Simulation summary

With rev-vdW-DF2, we obtain for InSeBr (P3m1) (remark: doubtful) a hole eff. mass (directional harmonic avg.) of 0.499 m0.